{"formula": "reaction RuOF4(g) + 4/3 BH3(g) → Ru(s) + 4/3 BF3(g) + H2(g) + H2O(g)", "xc": "r2SCAN+rVV10//rev-vdW-DF2", "remark": "this method missed its lab check, putting depositions too far uphill", "electronic energy change of the reaction, ΔE [eV]": -10.60, "ΔG at 200 °C with each gas at 1 bar [eV]": -11.00, "ΔG at 300 °C with each gas at 1 bar [eV]": -11.10, "ΔG at 400 °C with each gas at 1 bar [eV]": -11.20}
{"formula": "reaction of MoF5(g) with 5/3 (CH3)3CNH2(g) to form Mo(s), 5/3 CH3C(CH2)CH3(g), 5/6 N2(g) and 5 HF(g)", "xc": "RPBE//rev-vdW-DF2", "remark": "this method missed its lab check, putting depositions too far uphill", "electronic energy change of the reaction, ΔE [eV]": 2.59, "ΔG at 200 °C with each gas at 1 bar [eV]": -0.92, "ΔG at 300 °C with each gas at 1 bar [eV]": -1.58, "ΔG at 400 °C with each gas at 1 bar [eV]": -2.24}
{"formula": "reaction Ir(CH2CHCHCH2)Cp(g) + 30/13 H2O(g) → Ir(s) + 10/13 CpH(g) + CH2CHCHCH2(g) + 15/13 CO2(g) + 5/2 H2(g)", "xc": "optB88-vdW//rev-vdW-DF2", "remark": "this method missed its lab check, putting depositions too far uphill", "electronic energy change of the reaction, ΔE [eV]": 0.06, "ΔG at 200 °C with each gas at 1 bar [eV]": -1.78, "ΔG at 300 °C with each gas at 1 bar [eV]": -2.07, "ΔG at 400 °C with each gas at 1 bar [eV]": -2.36}
{"formula": "net reaction RhH(CO)4(g) + 2O2(g) = Rh(s) + 4CO2(g) + (1/2)H2(g)", "xc": "RPBE//rev-vdW-DF2", "remark": "this method missed its lab check, putting depositions too far uphill", "electronic energy change of the reaction, ΔE [eV]": -10.04, "ΔG at 200 °C with each gas at 1 bar [eV]": -10.38, "ΔG at 300 °C with each gas at 1 bar [eV]": -10.47, "ΔG at 400 °C with each gas at 1 bar [eV]": -10.56}